We ran PET-OMat-S (machine-learned potential) on CSi<sub>5</sub> [C2/m] and found that its formation energy is 0.25 eV/atom.